LDA gives ScPd<sub>6</sub>Si<sub>2</sub> (P-62m) a N(E) within ~0.2 eV of E<sub>F</sub> of 0.253 states/eV per atom.

r2SCAN+rVV10 gives TaPdTe<sub>4</sub> (Cm) a N(E) within ~0.2 eV of E<sub>F</sub> of 0.537 states/eV per atom.

r2SCAN gives Co<sub>3</sub>Ge<sub>2</sub>S<sub>2</sub> (R-3m) (+2.25% shear deformation between [0001] and [1-100]) a N(E) within ~0.2 eV of E<sub>F</sub> of 0.305 states/eV per atom, a spin polarisation near the Fermi level of 89.87 % and a maximum atom-resolved spin moment of 0.433 μB.

r2SCAN predicts that Re<sub>2</sub>GaC (P6<sub>3</sub>/mmc) (P = 5 GPa) has a N(E) within ~0.2 eV of E<sub>F</sub> of 0.751 states/eV per atom.

PBEsol gives Ag<sub>8</sub>Cd (I4/mmm) a N(E) within ~0.2 eV of E<sub>F</sub> of 0.277 states/eV per atom.

PBEsol predicts that CoPt2Cu5 (I4/mmm) has a N(E) within ~0.2 eV of E<sub>F</sub> of 0.895 states/eV per atom and a maximum atom-resolved spin moment of 1.491 μB.

LDA predicts that TaPd6Zn (P4/mmm) (at 9 GPa) (remark: doubtful) has a N(E) within ~0.2 eV of E<sub>F</sub> of 0.419 states/eV per atom.

N12 predicts that Zr<sub>2</sub>IrRh<sub>3</sub> (R-3m) has a N(E) within ~0.2 eV of E<sub>F</sub> of 1.055 states/eV per atom.